Computed values

The (110) surface plane of cubic SrMoO3 (Pm-3m) was studied in r2SCAN, where its γ_surf equals 1.43 J/m2.